{"formula": "Ti3Zn2N", "sg": "P4_132, cubic", "case": "element: N, hole: whole", "xc": "r2SCAN, with a whole hole", "cross-section at the first peak of the N K edge with a whole hole [Mb]": 1.963}